DFT results

r²SCAN predicts that Sr3PtTe4 in P21/m has a D$_{calc}$ of 5.88 g/cm3, an energy relative to the most stable decomposition products of 52 meV atom⁻¹, a cohesive energy (E$_{coh}$) of 4.09 eV atom⁻¹ and a DOS(E$_{F}$) of 0.11 per eV per atom.

r2SCAN+rVV10 predicts that CaSn(CO3)2 in P21/c has an atomic volume of 12.3 Å³/atom.

r²SCAN gives DyK$_{3}$F$_{6}$ in P-3m1, #164 (remark: 4f moments left out) a magnetization M of 0.00 Bohr magnetons per atom.

HSE predicts that Tc$_{3}$Li$_{6}$N$_{6}$HF$_{2}$ in P6$_{3}$/mcm, #193 has a calculated E$_{g}$ of 1.08 eV.

PBEsol+DMFT at 600 K with a fixed double counting predicts that Nb$_{4}$TiTe$_{8}$ in P6$_{3}$/mmc, #194 (double counting: fixed, kelvin: 600) has a DMFT magnetic-ion character of the band-edge states (lesser of the two edge values, 0 if there is no gap or a broad band defines it) of 0.00 %.

r²SCAN gives the (0001) surface of Ba6SrI14 in R-3 an ionization potential of 6.50 eV.

r2SCAN+U predicts that braunite (Mn$_{7}$SiO$_{12}$) has a calculated smallest direct gap of 0.57 eV.

r2SCAN+rVV10 gives ScC$_{3}$Bi$_{4}$ in P3, #143 a D$_{calc}$ of 8.17 g/cm3, an energy relative to the most stable decomposition products of 44 meV atom⁻¹, a cohesive energy (E$_{coh}$) of 4.86 eV atom⁻¹ and a DOS(E$_{F}$) of 0.21 per eV per atom.

r²SCAN gives Ni$_{3}$B$_{2}$ in P4/mbm, #127 a magnetization M of 0.00 Bohr magnetons per atom.

r²SCAN predicts that Co3Pd9Te8 in C2 has a K$_{0}$ of 79 GPa.

r²SCAN gives MgLiH$_{3}$ in Pmma, #51 a D$_{calc}$ of 1.17 g/cm3 and a cohesive energy (E$_{coh}$) of 2.37 eV atom⁻¹.

r2SCAN+rVV10 gives the (110) surface plane of chalcopyrite BeSiAs$_{2}$ a surface energy per unit area of 1.15 J/m^2.

r²SCAN predicts that Sc$_{3}$CuO$_{5}$ in P6$_{3}$/mmc, #194 has a calculated smallest direct gap of 1.92 eV.

r2SCAN+U predicts that Mn3SiO8 in Pmc21 has a K$_{0}$ of 163 GPa.

r²SCAN gives AgLa in P2$_{1}$/m, #11 (non-spin-polarized) a ΔE$_{f}$ of -0.26 eV atom⁻¹.

r2SCAN+U+rVV10 gives SnHfMg$_{2}$O$_{6}$ in R3, #146 a calculated E$_{g}$ of 4.16 eV.